Calculated properties

r2SCAN predicts that triclinic ordered CaAl0.75Ga0.25AsO (P1) has an electron effective mass m* of 0.74 m_0.
PBEsol gives monoclinic AlC2F4Lu3 (Cm) an electron effective mass m* of 0.65 m_0.
PBEsol gives monoclinic Ca2O6SrW (C2/m) an electron effective mass m* of 1.07 m_0.
PBEsol predicts that YLuTa2O8 (C2) has an electron effective mass m* of 1.44 m_0.
r2SCAN predicts that monoclinic Cu3O2Tl (P2) has an electron effective mass m* of 0.16 m_0.
r2SCAN predicts that monoclinic Ba2C3CdN6 (C2/m) has an electron effective mass m* of 0.68 m_0.
HSE06 predicts that trigonal ordered Cs0.5Rb0.5ZnAs (P-3m1) has an electron effective mass m* of 0.11 m_0.
LDA predicts that Ca2HgI4 (R-3m) has an electron effective mass m* of 0.70 m_0.
PBEsol gives half-Heusler GeIrTa an electron effective mass m* of 0.27 m_0.
r2SCAN gives rhombohedral C2InKO6 (R-3) (remark: doubtful) an electron effective mass m* of 0.89 m_0.
PBEsol gives orthorhombic K2Li2Se4Ti (C222) (remark: doubtful) an electron effective mass m* of 1.43 m_0.
PBEsol gives tetragonal Al2InN4Y (I-4) an electron effective mass m* of 0.25 m_0.
PBEsol predicts that triclinic Cs2S8Zn3Zr2 (P-1) (remark: doubtful) has an electron effective mass m* of 1.26 m_0.
r2SCAN predicts that Sc5InGaN7 (R3m) has an electron effective mass m* of 0.47 m_0.
MS-PBEl gives rhombohedral ordered Ba0.5Sr0.5SO4 (R-3) an electron effective mass m* of 0.49 m_0.
PBEsol predicts that monoclinic AgCu3Fr2Rb2Te4 (Cm) has an electron effective mass m* of 0.07 m_0.